We ran r2SCAN+rVV10 on a Mo atom (in Cl2MoO2; bonded to 2 O and 2 Cl, and to Br of the surface) of reacted MoO2Cl2 (turned into BrCl2MoO2 (with Br from the slab, on Si)) on Br-covered Si(100)-p(2×1) with all dimers doubly occupied (one Br per dimer Si) (0.85 nm⁻² coverage) (remark: other products may be lower) and found that its shortest bond length Mo-O is 1.65 Å, its longest bond length Mo-O is 1.87 Å, its shortest bond length Mo-Cl is 2.30 Å, its longest bond length Mo-Cl is 2.37 Å, its bond length Mo-Br (to the surface) is 2.41 Å and its height above the adsorbate-free surface's top heavy atom is 0.9 Å.
We ran r2SCAN+rVV10 on a Mo atom (in ClMoO2; bonded to 2 O and Cl, and to O of the surface) of reacted MoO2Cl2 (split into ClMoO2 (on O and Ti) and Cl (on Ti)) on clean rutile TiO<sub>2</sub>(110) surface (0.87 nm⁻² coverage) (remark: other products may be lower) and found that its shortest bond length Mo-O is 1.67 Å, its longest bond length Mo-O is 1.75 Å, its bond length Mo-Cl is 2.24 Å, its bond length Mo-O (to the surface) is 1.81 Å and its height above the adsorbate-free surface's top heavy atom is 1.5 Å.
When a surface Mo atom (bonded to 2 O and 10 Mo, and to Cl of the adsorbate; 1.1 Å below the adsorbate-free surface's top heavy atom; one of 2 alike) beside intact adsorbed WCl5 on O(2×1)/Mo(110) with threefold-hollow adsorption at θ_O = 0.5 (0.89 nm⁻² coverage) is calculated with r2SCAN+rVV10 (remark: partly dissociated, with a bond stretched by over 18%; at best metastable, as a reacted form is lower), the shortest bond length Mo-O is 2.04 Å, the longest bond length Mo-O is 2.06 Å, the shortest bond length Mo-Mo is 2.63 Å, the longest bond length Mo-Mo is 3.16 Å and the bond length Mo-Cl (to the adsorbate) is 2.82 Å.